Computed values

With WC, we obtain for NbAu₄ (space group I4/m, #87) (remark: doubtful: the average over energy may be far from the value at the Fermi level itself, and can even change the other way) a N(E) within ~0.4 eV of EF of 0.771 states/eV per atom.
Calculations on neutral Hᵢ in Y₂ZnIn (space group Fm-3m, #225) (32-atom supercell) with r2SCAN+D3(BJ)-ATM+SOC yield a N(E) within ~0.4 eV of EF of 0.565 states/eV per atom.
With MACE-MPA-0 (machine-learned potential), we obtain for Ge_N in Al₃NP₂ (space group Imm2, #44) (on 1 of 9 sublattice sites) a substitution energy E_sub of 3.7 eV.
With r2SCAN, we obtain for Pt₁₀NiPd (space group Cm, #8) a magnetization M of 0.3 μB/atom.